Calculated properties

At the DD-RSH-CAM level, a Te_Sb center in ordered AlSb0.125As0.875 (F-43m) (ordered alloy) shows a closest tellurium–aluminum distance, charge state +1 of 2.66 angstrom and a magnitude of the Te displacement from its lattice site for defect charge +1 of 0.01 angstrom.